First-principles data

With r²SCAN, we obtain for cubic Cs$_2$ScInBr$_6$ in Fm$\bar{3}$m, cubic a ρ of 3.91 g/cm3, a formation energy ΔE$_{cp}$ relative to the most competing phases of 26 meV atom⁻¹ and a cohesive energy (E$_{coh}$) of 3.37 eV per atom. Calculations on tetragonal Mn$_2$Co$_5$Sb in I4$_1$/amd, tetragonal with r²SCAN yield a ρ of 8.68 g/cm3, a cohesive energy (E$_{coh}$) of 4.18 eV per atom and a density of states at the Fermi energy of 0.45 per eV per atom. With r²SCAN+rVV10, we obtain for orthorhombic KYSiSe$_4$ in P2$_1$2$_1$2$_1$, orthorhombic a ρ of 4.04 g/cm3, a formation energy ΔE$_{cp}$ relative to the most competing phases of 6 meV atom⁻¹ and a cohesive energy (E$_{coh}$) of 4.41 eV per atom. Calculations on Li3Ni2CoO6 in C2 with r²SCAN yield a ρ of 4.95 g/cm3, a formation energy ΔE$_{cp}$ relative to the most competing phases of 1 meV atom⁻¹ and a cohesive energy (E$_{coh}$) of 4.60 eV per atom. Calculations on triclinic Na$_4$CuO$_4$ in P$\bar{1}$, triclinic with r²SCAN yield a ρ of 3.01 g/cm3 and a cohesive energy (E$_{coh}$) of 3.35 eV per atom. With r²SCAN, we obtain for ThPt2Ge2 in I4/mmm a ρ of 13.17 g/cm3, a formation energy ΔE$_{cp}$ relative to the most competing phases of 91 meV atom⁻¹, a cohesive energy (E$_{coh}$) of 5.91 eV per atom and a density of states at the Fermi energy of 0.45 per eV per atom. With r²SCAN+rVV10, we obtain for Ni2MnSe4 in C2/m a ρ of 6.49 g/cm3, a formation energy ΔE$_{cp}$ relative to the most competing phases of 53 meV atom⁻¹, a cohesive energy (E$_{coh}$) of 3.92 eV per atom and a density of states at the Fermi energy of 0.49 per eV per atom. With r²SCAN, we obtain for tetragonal Zr$_4$NiAg in I422, tetragonal a ρ of 7.44 g/cm3, a formation energy ΔE$_{cp}$ relative to the most competing phases of 103 meV atom⁻¹, a cohesive energy (E$_{coh}$) of 5.15 eV per atom and a density of states at the Fermi energy of 0.99 per eV per atom. Calculations on orthorhombic FeNiB$_2$ in Pmc2$_1$, orthorhombic with r²SCAN yield a ρ of 7.06 g/cm3 and a density of states at the Fermi energy of 0.47 per eV per atom. Calculations on rhombohedral PuCm$_2$O$_5$ in R$\bar{3}$m, rhombohedral with GGA-PBEsol yield a ρ of 12.36 g/cm3 and a density of states at the Fermi energy of 0.56 per eV per atom. With r²SCAN+rVV10, we obtain for L-antimony(III) oxyfluoride a ρ of 5.38 g/cm3, a formation energy ΔE$_{cp}$ relative to the most competing phases of -9 meV atom⁻¹ and a cohesive energy (E$_{coh}$) of 4.12 eV per atom. Calculations on Tl2MnF6 in F-43m with PBE+U yield a ρ of 5.86 g/cm3. Calculations on BiO2 in C2/c with r²SCAN yield a ρ of 9.31 g/cm3 and a formation energy ΔE$_{cp}$ relative to the most competing phases of 1 meV atom⁻¹. With r²SCAN, we obtain for cubic Cu$_2$MnGa in Fm$\bar{3}$m, cubic a ρ of 8.09 g/cm3, a formation energy ΔE$_{cp}$ relative to the most competing phases of 25 meV atom⁻¹, a cohesive energy (E$_{coh}$) of 3.60 eV per atom and a density of states at the Fermi energy of 0.31 per eV per atom. Calculations on orthorhombic NiFeO(PO$_4$) in Pnma, orthorhombic with r²SCAN yield a ρ of 4.36 g/cm3, a formation energy ΔE$_{cp}$ relative to the most competing phases of -19 meV atom⁻¹ and a cohesive energy (E$_{coh}$) of 5.29 eV per atom. Calculations on rhombohedral Fe$_3$ScO$_6$ in R3, rhombohedral with r²SCAN yield a ρ of 4.92 g/cm3, a formation energy ΔE$_{cp}$ relative to the most competing phases of 39 meV atom⁻¹ and a cohesive energy (E$_{coh}$) of 5.70 eV per atom. With r²SCAN, we obtain for orthorhombic LiCdPO$_4$ in Pna2$_1$, orthorhombic a ρ of 4.39 g/cm3, a formation energy ΔE$_{cp}$ relative to the most competing phases of -14 meV atom⁻¹ and a cohesive energy (E$_{coh}$) of 4.74 eV per atom. With r²SCAN+U, we obtain for MgNi3Ge2O8 in R-3m a ρ of 5.63 g/cm3 and a formation energy ΔE$_{cp}$ relative to the most competing phases of -3 meV atom⁻¹. With r²SCAN+U, we obtain for cubic FeVO$_4$ (iron vanadate) in F$\bar{4}$3m, cubic a ρ of 2.05 g/cm3 and a formation energy ΔE$_{cp}$ relative to the most competing phases of 57 meV atom⁻¹. As measured, FeVO4 (phase not stated) has a density of 3.65 g/cm³ (crystalline phase). With r²SCAN+U, we obtain for orthorhombic FeV$_2$O$_4$ a ρ of 4.85 g/cm3 and a formation energy ΔE$_{cp}$ relative to the most competing phases of -39 meV atom⁻¹. Experimentally, FeV2O4 (spinel, Fd-3m) has a density of 4.89 g/cm³ (X-ray density). With GGA-PBE, we obtain for LiMg2PtIn2 in F222 a ρ of 6.67 g/cm3, a formation energy ΔE$_{cp}$ relative to the most competing phases of 92 meV atom⁻¹, a cohesive energy (E$_{coh}$) of 2.82 eV per atom and a density of states at the Fermi energy of 0.41 per eV per atom. Calculations on cubic TiMnIrPt in F$\bar{4}$3m, cubic with r²SCAN+rVV10 yield a ρ of 13.76 g/cm3, a cohesive energy (E$_{coh}$) of 6.26 eV per atom and a density of states at the Fermi energy of 0.761 per eV per atom. Calculations on ZrTi2N4 in R-3m with r²SCAN yield a ρ of 4.83 g/cm3 and a cohesive energy (E$_{coh}$) of 6.57 eV per atom. With GGA-PBE, we obtain for Ti3Cu in P4/mmm a ρ of 5.41 g/cm3, a cohesive energy (E$_{coh}$) of 4.91 eV per atom and a density of states at the Fermi energy of 0.82 per eV per atom.